| formula | symmetry | system | functional | result |
|---|---|---|---|---|
| WTa2ZrC4 | I-4m2 | (100) facet, 6.7 Å thick film | PET-MAD-S 1.6 (machine-learned potential) | surface energy σ 1.36 J/m² |
| GaMo2C MAX phase | P63/mmc | Cr_Ga defect, 1 out of 8 | HSE03 | density of states N(E) averaged over approximately E_F ± 0.4 eV 0.469 states/eV per atom; spin polarization P close to the Fermi level 4.99 %; cell spin magnetic moment 3.872 Bohr magnetons; maximum site-projected spin moment 3.861 Bohr magnetons |